Computed values

Crystal & Symmetry & Case & Method & Remark & Result \\
\hline
purple plague (AuAl$_2$) & - & - & r²SCAN & - & DOS near E$_F$ (about ±0.2 eV) 0.294 states/eV per atom; Fermi-surface average of v$_F$ 11.26 10⁵ m/s \\
zirconium tungsten carbide Zr$_4$WC$_5$ & R-3m & -1% biaxial strain in the (0001) plane & LAK & - & DOS near E$_F$ (about ±0.2 eV) 0.192 states/eV per atom \\
δ-Al$_3$Ni$_2$ & - & - & PW91 & - & DOS near E$_F$ (about ±0.2 eV) 0.265 states/eV per atom \\
Mo3CrN4 & P2/m & +2% biaxial strain in the (001) plane & GGA-PBE & doubtful & DOS near E$_F$ (about ±0.2 eV) 0.537 states/eV per atom; ΔE vs. the undeformed cell 15.36 meV/atom; mean in-plane normal stress in the tension-positive convention 12.25 GPa \\
ZrWSiN & R3m & on the lattice of ZrTaSiN & r²SCAN & - & DOS near E$_F$ (about ±0.2 eV) 0.675 states/eV per atom; Fermi-surface average of v$_F$ 3.229 10⁵ m/s \\
intermetallic Pt$_3$IrAl$_4$ & R3 & +2% uniaxial strain along [0001] & GGA-PBE & - & DOS near E$_F$ (about ±0.2 eV) 0.474 states/eV per atom; ΔE vs. the undeformed cell 3.269 meV/atom; uniaxial stress (tension positive) 3.516 GPa \\
Nb2CS2 & - & sheet, +1% uniaxial strain along a shortest lattice vector & GGA-PBE & - & DOS near E$_F$ (about ±0.2 eV) 0.280 states/eV per atom \\
intermetallic CoNiCu$_2$ & P4mm & -3.6% biaxial strain in the (001) plane, other dimensions held & LDA & - & DOS near E$_F$ (about ±0.2 eV) 0.745 states/eV per atom; Fermi-surface average of v$_F$ 3.459 10⁵ m/s; spin polarization near the Fermi level -40.37 %; largest single-site spin moment (m$_{max}$) 1.294 μ_B; ΔE vs. the undeformed cell 44.96 meV/atom; mean in-plane normal stress in the tension-positive convention -20.77 GPa \\
intermetallic YAg$_3$ & Fm-3m & - & r²SCAN+rVV10 & - & DOS near E$_F$ (about ±0.2 eV) 0.580 states/eV per atom; Fermi-surface average of v$_F$ 6.328 10⁵ m/s \\
Hf5C2N3 & R-3m & -2.4% biaxial strain in the (0001) plane & LAK & - & DOS near E$_F$ (about ±0.2 eV) 0.222 states/eV per atom \\
intermetallic Au$_3$Zn$_3$Ga$_2$ & Amm2 & on the lattice of Cd3Zn3Ga2 & rev-vdW-DF2 & doubtful & DOS near E$_F$ (about ±0.2 eV) 0.262 states/eV per atom \\
hafnium titanium silicide HfTi$_2$Si$_2$ & I4/mmm & - & GGA-PBEsol & - & DOS near E$_F$ (about ±0.2 eV) 0.684 states/eV per atom \\